* clean TiN(100) slab, surface Ti atom (bonded to 5 N, and to Si of the adsorbate; 0.1 Å below the adsorbate-free surface's top heavy atom) beside reacted SiBr4 (split into Br3Si (on Ti) and Br (on Ti)), adsorbed at an areal density of 0.86/nm²: RPBE ΔSCF on r2SCAN+rVV10 geometries (remark: its lab check passed, but had no case like this; its calibration, in a metal, may not carry over; other products may be lower) binding energy of the Ti 2p3/2 photoemission line (zero at the Fermi level, calibrated using one measured line) 454.77 eV
* chlorinated rutile TiO2(110), with 2.6 terminal Cl and 2.6 bridging Cl per nm², surface Ti atom (bonded to 5 O, and to O of the adsorbate; 2.7 Å below the adsorbate-free surface's top heavy atom; one of 2 alike) beside intact adsorbed RuO4, adsorbed at an areal density of 0.87/nm²: PBEsol ΔSCF on r2SCAN+rVV10 geometries (remark: its lab check passed, but had no case like this; its calibration, in a metal, may not carry over; less sure, as electrons probably drifted into a level that the hole pulls down; less sure for a transition metal in a compound) Ti 2p3/2 core-level binding energy (CLBE, from the surface's pre-adsorption vacuum level, aligned to one measured peak) 463.64 eV
* bare C54-TiSi2(001), surface Ti atom (bonded to 8 Si, and to N of the adsorbate; 0.1 Å above the adsorbate-free surface's top heavy atom) beside intact adsorbed W(NtBu)2(NMe2)2, coverage 0.64 per nm²: r2SCAN ΔSCF on r2SCAN+rVV10 geometries (remark: its lab check passed, but had no case like this; the thin slab distorts; the surface is metastable, as it has a lower form; partly dissociated, with a bond stretched by over 18%; its calibration, in a metal, may not carry over; a bond of the surface opens) binding energy of the Ti 2p3/2 photoemission line (zero at the Fermi level, calibrated using one measured line) 454.09 eV
* orthorhombic Hf$_{0.5}$Zr$_{0.5}$O$_{2}$ thin film between (111)-oriented TiN electrodes, Ti atom (bonded to 4 N at 2.02 to 2.11 Å and 1 O at 2.11 Å; 3.0 Å from the defect's centre; in the electrode's outer plane that the polarization points towards) at a Ti vacancy (in the electrode's outer plane that the polarization points towards) in a stack: PBEsol ΔSCF on r2SCAN geometries (remark: atoms' shifts narrowly missed their lab check; one small model of the interface; atoms move off their sites; the stack's own moments are left out) Ti 2p3/2 CEBE (zero at E$_{F}$, scale calibrated to one measured line) 455.02 eV, Ti 2p binding energy shift with respect to the average peak position within the electrode without the defect -0.54 eV, initial-state part of ΔE$_{B}$(Ti 2p) w.r.t. the mean E$_{B}$ of interior electrode sites with the defect absent -0.66 eV, Ti 2p final-state shift vs. the mean peak position in the electrode interior in the absence of the defect 0.12 eV
* zinc-blende ZnS(110) with mixed molecular and dissociated H$_{2}$S, one per top Zn, one third as SH and H, Ti atom (in Cl3Ti; bonded to 3 Cl, and to S of the surface) of the adsorbed product of the step S-H* + TiCl4 → S-TiCl3* + HCl, adsorbed at an areal density of 0.82/nm²: HSE06 ΔSCF on r2SCAN+rVV10 geometries (remark: its lab check passed, but had no case like this; the surface is metastable, as it has a lower form; its calibration, in a metal, may not carry over; the product may have lower forms; less sure, as electrons probably drifted into a level that the hole pulls down; less sure for a transition metal in a compound) Ti 2p3/2 core-level binding energy (CLBE, from the surface's pre-adsorption vacuum level, aligned to one measured peak) 461.79 eV
* pristine titanium (0001) substrate, surface Ti atom (bonded to 9 Ti, and to O of the adsorbate; level with the adsorbate-free surface's top heavy atom) beside reacted iPrOH (split into C3H7O (on Ti) and H (on Ti)), adsorbed at an areal density of 0.84/nm²: RPBE ΔSCF on r2SCAN+rVV10 geometries (remark: its lab check passed, but had no case like this; other products may be lower) binding energy of the Ti 2p3/2 photoemission line (zero at the Fermi level, calibrated using one measured line) 453.82 eV, Ti 2p3/2 relative binding energy (substrate line set to zero) 0.08 eV